First-principles data

PBEsol run on orthorhombic Cr2SeTe (space group Amm2), biaxial ε_∥ = -0.75%, (100) plane finished: DOS within ~0.4 eV of E_F = 0.689 states/eV per atom, highest spin moment of any atom = 3.110 μ_B, energy relative to the unstrained structure = 0.530 meV atom⁻¹, mean in-plane normal stress in the tension-positive convention = -0.527 GPa
PBEsol run on hexagonal Mo3N7W4 (space group P-6m2), biaxial ε_∥ = +1.2%, (11-20) plane finished: DOS within ~0.4 eV of E_F = 0.549 states/eV per atom, energy relative to the unstrained structure = 6.992 meV atom⁻¹, mean in-plane normal stress in the tension-positive convention = 9.246 GPa
BLYP run on HfMoTi2O8 (space group Cmmm) finished: DOS within ~0.4 eV of E_F = 0.307 states/eV per atom, spin polarization near the Fermi level = 63.17 %, highest spin moment of any atom = 1.364 μ_B
rev-vdW-DF2 run on SnSi2 (space group P3m1), on the lattice of GeSi2 finished: DOS within ~0.4 eV of E_F = 0.081 states/eV per atom
LDA run on tetragonal Cu4GaO8Ta (space group I-4m2) (remark: doubtful: the run may have ended in a false, metastable or unconverged electronic or spin state) finished: DOS within ~0.4 eV of E_F = 0.601 states/eV per atom, highest spin moment of any atom = 0.000 μ_B
PBE+D3(BJ) run on Zr2SSe2Te (space group P3m1), +1% uniaxial strain along [1-100] finished: DOS within ~0.4 eV of E_F = 0.458 states/eV per atom, energy relative to the unstrained structure = 0.524 meV atom⁻¹, axial stress under uniaxial loading (tensile positive) = 0.739 GPa
PBE run on ZrSi5C3Ge3 (space group P3m1) finished: DOS within ~0.4 eV of E_F = 0.220 states/eV per atom
PBEsol run on monoclinic La2Pd2SnZn (space group Pc), biaxial ε_∥ = +1.2%, (100) plane finished: DOS within ~0.4 eV of E_F = 0.686 states/eV per atom, energy relative to the unstrained structure = 0.474 meV atom⁻¹, mean in-plane normal stress in the tension-positive convention = 0.101 GPa
PBE run on simple cubic Sn finished: DOS within ~0.4 eV of E_F = 0.582 states/eV per atom, ω_max(Γ) of the simulation cell = 108.7 cm-1
PBE run on monoclinic Cr3MoO8 (space group P2/m), uniaxially strained by -1.6% along [001] finished: DOS within ~0.4 eV of E_F = 0.321 states/eV per atom, spin polarization near the Fermi level = 65.97 %, highest spin moment of any atom = 2.496 μ_B
r²SCAN run on TiRuNi2Si8 (space group Cmmm), at 16 GPa finished: DOS within ~0.4 eV of E_F = 0.249 states/eV per atom
PBEsol run on In (space group R-3m) (remark: doubtful) finished: DOS within ~0.4 eV of E_F = 0.415 states/eV per atom
LDA run on WReS2Te2 (space group Pmn21) finished: DOS within ~0.4 eV of E_F = 0.306 states/eV per atom
r²SCAN run on orthorhombic AsBrV (space group Cmmm), pressurized to 2 GPa finished: DOS within ~0.4 eV of E_F = 0.480 states/eV per atom, spin polarization near the Fermi level = 10.40 %, highest spin moment of any atom = 1.905 μ_B
optB88-vdW run on tetragonal Ba3O7OsZr (space group I4mm), with the lattice vectors of Sr3ZrOsO7 finished: DOS within ~0.4 eV of E_F = 0.271 states/eV per atom, highest spin moment of any atom = 0.002 μ_B
PBEsol run on orthorhombic HfSe8Zr3 (space group Pmmm) (remark: doubtful) finished: DOS within ~0.4 eV of E_F = 0.416 states/eV per atom